First-principles data

Compound	Symmetry	Case	Method	Remark	Result
wurtzite ZnO	P63mc	Al on Zn's site	HSE	a further charge may be stable; this method missed its lab check	max. stable charge state q 1 e; lower limit of the stable charge states 0.00 e
CuAu-ordered GaAlAs2	P-4m2, #115	oxygen replacing arsenic, atomically ordered alloy	HSE	this method missed its lab check	max. stable charge state q 1 e; lower limit of the stable charge states -1 e
HZO	Cmmm, #65	lanthanum replacing hafnium	r²SCAN with HSE06 band edges	a further charge may be stable; this method missed its lab check	max. stable charge state q 0.00 e; lower limit of the stable charge states -1 e
monoclinic arsenic selenide	-	boron replacing selenium, 4e Wyckoff site, 2 As neighbours, mean distance 2.41 Å	r²SCAN+rVV10 with HSE06 band edges	a lower state may be missing	max. stable charge state q 1 e; lower limit of the stable charge states -1 e
InAl7N8	Cm, #8	silicon replacing nitrogen, chemically ordered alloy, 2a site, 4 Al neighbors, mean bond length 1.94 Å	HSE	a further charge may be stable; not checked against measurements	max. stable charge state q 5 e; lower limit of the stable charge states -1 e
cubic SrTiO3	Pm-3m	As on O's site	r²SCAN with HSE06 band edges	a further charge may be stable; this method missed its lab check	max. stable charge state q 5 e; lower limit of the stable charge states -1 e
ferroelectric orthorhombic zirconium dioxide	-	fluorine replacing oxygen, Wyckoff 4a site, coordinated by 3 Zr and 1 O, mean neighbour distance 2.23 Å	HSE	a further charge may be stable; this method missed its lab check	max. stable charge state q 1 e; lower limit of the stable charge states 0.00 e
zinc-blende aluminium phosphide	F-43m, #216	molybdenum replacing aluminum	HSE	-	max. stable charge state q 1 e; lower limit of the stable charge states -1 e
4H-SiC	P63mc	Sb on Si's site, on the 2b site with 4 C neighbours at a mean 1.89 Å	HSE	a further charge may be stable; this method missed its lab check	max. stable charge state q 1 e; lower limit of the stable charge states 0.00 e
2H-WS2	P63/mmc	interstitial Au	HSE	a lower state may be missing; this method missed its lab check	max. stable charge state q 1 e; lower limit of the stable charge states -1 e
In3AlAs4	P-43m	O on As's site, an ordered alloy	r²SCAN+rVV10 with HSE06 band edges	a further charge may be stable; this method missed its lab check	max. stable charge state q 1 e; lower limit of the stable charge states -1 e
C-type dysprosia	-	sulfur replacing oxygen	HSE	a further charge may be stable	max. stable charge state q 6 e; lower limit of the stable charge states -1 e
alpha-tellurium dioxide	-	arsenic replacing oxygen	HSE	a further charge may be stable; not checked against measurements	max. stable charge state q 3 e; lower limit of the stable charge states -1 e
tetragonal BTO	P4mm, #99	hydrogen replacing oxygen, at the 1b Wyckoff position with 2 Ti nearest neighbours, average distance 2.05 Å	r²SCAN with HSE06 band edges	the perfect host is probably unstable at 0 K; a further charge may be stable; this method missed its lab check	max. stable charge state q 1 e; lower limit of the stable charge states 0.00 e
zinc-blende ZnSe	F-43m	interstitial Mo	r²SCAN with HSE06 band edges	a lower state may be missing; a further charge may be stable	max. stable charge state q 3 e; lower limit of the stable charge states 0.00 e
B-tantala	C2/c, #15	fluorine replacing oxygen, occupying 8f with 2 Ta neighbours at an average 1.92 Å	DD-RSH-CAM	a further charge may be stable; this method missed its lab check	max. stable charge state q 1 e; lower limit of the stable charge states 0.00 e
rutile (titania)	-	interstitial chlorine atom	DD-RSH-CAM	a lower state may be missing; the guest may have taken a host atom's site; this method missed its lab check	max. stable charge state q 1 e; lower limit of the stable charge states -1 e
indium gallium zinc oxide	R3m, #160	gold replacing indium	r²SCAN with HSE06 band edges	-	max. stable charge state q 2 e; lower limit of the stable charge states -1 e
hawleyite (cadmium sulphide)	-	fluorine replacing sulfur	DD-RSH-CAM	this method missed its lab check	max. stable charge state q 1 e; lower limit of the stable charge states 0.00 e
2H-MoS2	P63/mmc	Sr on Mo's site	r²SCAN+rVV10 with HSE06 band edges	a further charge may be stable	max. stable charge state q 0.00 e
Zn2SnO4	P4122	Ca on Sn's site	HSE	a charge may not be stable; the carriers may be the host's own	max. stable charge state q 2 e
hafnon (hafnium orthosilicate)	-	ruthenium replacing hafnium	DD-RSH-CAM	-	max. stable charge state q 2 e; lower limit of the stable charge states -4 e
γ-indium monoselenide	R3m, #160	fluorine replacing selenium, site 3a, first coordination shell 3 × In, average site–In distance 2.65 Å	DD-RSH-CAM	a further charge may be stable; this method missed its lab check	max. stable charge state q 1 e; lower limit of the stable charge states -1 e
indium(III) phosphide	-	interstitial hydrogen atom	r²SCAN+rVV10 with HSE06 band edges	-	max. stable charge state q 1 e; lower limit of the stable charge states -1 e
GaAl7N8	Cm, #8	carbon replacing aluminum, ordered-alloy cell, site 4b, N coordination number 4, mean interatomic distance to these N atoms 1.89 Å	DD-RSH-CAM	this method missed its lab check	max. stable charge state q 1 e; lower limit of the stable charge states -1 e
aluminum nitride	-	interstitial molybdenum atom	HSE	a lower state may be missing; a further charge may be stable; the guest may have taken a host atom's site; this method missed its lab check	max. stable charge state q 4 e
sinoite (disilicon dinitride oxide)	-	sulfur replacing oxygen	HSE	-	max. stable charge state q 1 e; lower limit of the stable charge states -2 e
cubic scandia	Ia-3, #206	sulfur replacing oxygen	DD-RSH-CAM	a further charge may be stable	max. stable charge state q 6 e; lower limit of the stable charge states 0.00 e
diamond-cubic Ge	Fd-3m	Ba on Ge's site	r²SCAN with HSE06 band edges	a further charge may be stable; this method missed its lab check	max. stable charge state q 0.00 e
BN	F-43m	Zr on B's site	r²SCAN with HSE06 band edges	this method missed its lab check	max. stable charge state q 1 e; lower limit of the stable charge states 0.00 e
indium(III) arsenide	-	zirconium replacing indium	DD-RSH-CAM	this method missed its lab check	max. stable charge state q 1 e; lower limit of the stable charge states 0.00 e
C-type yttria	-	lead replacing yttrium, site 8a, first coordination shell 6 × O, average site–O distance 2.28 Å	r²SCAN with HSE06 band edges	this method missed its lab check	max. stable charge state q 1 e